Computed values

r2SCAN predicts that ordered Mg0.25Zn0.75Se (Pmn2_1) has a V/N of 23.6 A^3/atom.
an optimally tuned hybrid gives Al2Si4O11 (P1) a computed band-gap energy of 10.10 eV.
PBE gives ZrMnH3 (Cmcm) a V/N of 8.2 A^3/atom.
r2SCAN gives PbAuF8 (P1) a computed minimum direct band gap of 1.21 eV.
r²SCAN+U predicts that Cs2AgFeF6 (P4/mmm) has a V/N of 17.9 A^3/atom.
r2SCAN predicts that CsMnCrSe2 (P4_2/mmc) has a net magnetic moment μ of 0.00 Bohr magnetons per atom.
r²SCAN+rVV10 gives AcBiFe2O6 (Cm) a maximum on-site magnetic moment of 3.71 μ_B, a μ0M of 0.00 T and a lowest energy among non-FM spin configurations, referenced to FM of -337 meV per magnetic atom.
r2SCAN gives Li2CrMn3As3 (C2/c) a net magnetic moment μ of 0.00 Bohr magnetons per atom.
r²SCAN+U gives FeO(OH) (P31m) a D_calc of 4.41 g/cm³ and a ΔE vs. competing phases of 20 meV atom⁻¹. Experiment gives FeO(OH) (goethite, Pnma) a density of 4.26 g/cm³ (X-ray density).
DD-r²SCANH with spin-orbit coupling predicts that Y2NCl3 (Ibam) has a computed band-gap energy of 5.93 eV.
r²SCAN+U+rVV10 predicts that Rb3CrCl5 (C2/c) has an enthalpy of formation of -1.92 eV atom⁻¹.
r²SCAN+rVV10 predicts that Li2CN2 (I4/mmm) has a D_calc of 1.56 g/cm³ and an atomization energy per atom of 4.89 eV atom⁻¹. Measurements on it find a density of 1.51 g/cm³ (tetragonal).
PBE gives CrMoCl6 (R-3) a maximum on-site magnetic moment of 2.91 μ_B, a μ0M of 0.39 T and a lowest energy among non-FM spin configurations, referenced to FM of 8 meV per magnetic atom.
PBE predicts that Hf2Nb2C2Te3 (P-6m2) has an enthalpy of formation of -0.66 eV atom⁻¹.
r²SCAN+U predicts that FeCrO2(OH)2 (Cc) has a computed minimum direct band gap of 2.38 eV.
r2SCAN predicts that SrThO3 (Pnma) has a D_calc of 7.19 g/cm³, a ΔE vs. competing phases of 76 meV atom⁻¹ and an atomization energy per atom of 6.88 eV atom⁻¹. When it is measured, the density is 7.07 g/cm³ (orthorhombic perovskite, theoretical density).
rev-vdW-DF2 gives HgCdOCl2 (P3m1) a V/N of 23.1 A^3/atom.
r2SCAN gives Ag3CuS2 (I41/a) an enthalpy of formation of -0.15 eV atom⁻¹.
PBE gives CrAsTe (Pmn2_1) a net magnetic moment μ of 0.99 Bohr magnetons per atom.
r²SCAN+rVV10 predicts that Li2Pt(OH)6 (C2) has a net magnetic moment μ of 0.00 Bohr magnetons per atom.
r²SCAN+rVV10 predicts that IrTeBr (F-43m) has a computed minimum direct band gap of 0.96 eV.
r²SCAN+rVV10 predicts that K2Be5C3N8 (Pmm2) has an enthalpy of formation of -0.78 eV atom⁻¹.
r2SCAN predicts that Na2HgSnS4 (I-42m) has a V/N of 26.9 A^3/atom.
PBE predicts that Nd2MgSiO6 (P21/c) has a V/N of 11.1 A^3/atom.
HSE06 gives Ra2BiTaO6 (P3m1) a computed band-gap energy of 4.54 eV.
r2SCAN predicts that ThCoIrSi2 (P4/nmm) has a net magnetic moment μ of 0.00 Bohr magnetons per atom.
r2SCAN predicts that KNbSe2 (P63/mmc) (no spin) has a D_calc of 5.25 g/cm³ and an atomization energy per atom of 4.27 eV atom⁻¹.
PBE predicts that HfOsB (Pnma) has a D_calc of 15.60 g/cm³, a ΔE vs. competing phases of 186 meV atom⁻¹, an atomization energy per atom of 7.56 eV atom⁻¹ and a N(EF) of 0.20 per eV per atom.
r²SCAN+U+V predicts that VReF6 (R-3) (element: V) has a mean Hubbard parameter U from r2SCAN linear-response calculations of 6.46 eV and an average intersite interaction V with the ligands from r2SCAN linear-response theory of 1.54 eV.
r2SCAN gives Ba2LaMg3 (P6_3/mmc) a V/N of 37.8 A^3/atom.
the learned potential PET-MAD, at its own relaxed structure and not DFT's predicts that RbPbCl3 (I4mm) has a MLIP-relaxed volume of 29.10 A^3/atom, a formation energy ΔEf with structures relaxed and evaluated by a machine-learned interatomic potential of -1.623 eV atom⁻¹ and a ML-potential decomposition energy (negative if stable, all structures relaxed with the same potential) of 145 meV atom⁻¹.
r²SCAN+U gives NaTiF3 (Fddd) an enthalpy of formation of -3.13 eV atom⁻¹.